{"formula": "polar orthorhombic (Pca21) Hf0.5Zr0.5O2 with La on 6.25% of the cation sites and compensating vacancies on 1.56% of the O sites", "case": "(111) film at +1% biaxial strain, one quasi-random Hf15Zr15La2O63 cell", "xc": "r²SCAN+rVV10", "mean Bader charge of La [e]": 2.14, "mean Bader charge of Hf [e]": 2.73, "mean Bader charge of Zr [e]": 2.68, "mean Bader charge of O [e]": -1.36}